Calculated properties

Within DFT (r2SCAN), NaCuB3Se in I4/mmm is found to have a volume of 13.3 Å³ per atom.